Computed values

We ran DFT-PBEsol on hcp Zn in P63/mmc and found that its c-axis resistivity–mean free path product is 7.010 10⁻¹⁶ Ω m².
When InAl2N3 in P-3m1, No. 164 is calculated with PET-MAD-S 1.6 (machine-learned potential), the volume per atom is 9.7 Å³ per atom.